HSE06-D3(BJ)//r2SCAN+rVV10 run on OH-terminated amorphous SiO₂ (4.1 OH nm⁻²), reaction O-H* + Hf(OtBu)4 → O-Hf(OtBu)3* + tBuOH (Hf(OtBu)4 = tetrakis(tert-butoxo)hafnium) at a full inhibitor layer of bis(dimethylamino)dimethylsilane (bound by SiMe2(NMe2)2 + H* → SiC4H12N* + C2H7N; 2.1 per nm²), surface cell area 1.45 nm² (remark: not checked against measurements; one patch of a glass that a learned potential made; the slab has a lower form) finished: ΔE‡ relative to the separated reactants = 0.87 eV, reaction energy from the separated reactants to the adsorbed products = 0.14 eV, ΔE, separated reactants → separated products = 0.16 eV